According to r2SCAN, Ba4SrIr (C2/c) has a J_s of 0.022 T and a Fermi-level spin polarization of -9 %.
According to r2SCAN, Rb6Au2O (P2_1/c) has a J_s of 0.011 T and a Fermi-level spin polarization of -12 %.